Computed values

Task: estimate the a mean-field microkinetic model on rev-vdW-DF2 (worse than guessing on published processes) result for Mo growth on Mo(110) by thermal ALD, half-cycle A: MoOCl4, half-cycle B: H2O (doses: 10 Pa for 2 s then 100 Pa for 10 s, with 5 s purges) (remark: this model missed its lab check; saturation is unsure, as dense layers rebuild the surface; no growth of Mo, with solid MoCl2 favoured; that may be false, as this functional puts deposition too far uphill; not yet steady).
Answer: net Mo GPC at 100 °C 0.00 atoms/nm²